Computed values

[RPBE] hexagonal ordered W₀.₅Mo₀.₅Co₃ (P6̄m2): net magnetization = 0.19 μ_B/atom
[LDA] cubic rubidium hexafluoromanganate(IV): net magnetization = 0.33 μ_B/atom
[r²SCAN+rVV10] orthorhombic FeNa₂O₃ (Cmc2₁): net magnetization = 0.00 μ_B/atom
[LDA] orthorhombic Pt₅Pd₄Fe₂Mn (Pmm2): net magnetization = 1.05 μ_B/atom
[r2SCAN] monoclinic CuAg₃Co₂ (P2/m): net magnetization = 0.60 μ_B/atom
[PBEsol] Ag5CoSn2 (Pmm2), at 2.5 GPa: net magnetization = 0.15 μ_B/atom
[LDA (VWN)] rhombohedral MnCo (R3̄m), applied [112̄0]–[0001] shear of +2.4% (remark: doubtful): net magnetization = 0.00 μ_B/atom
[LDA] tetragonal Cu₂NiRu (P4/mmm): net magnetization = 0.36 μ_B/atom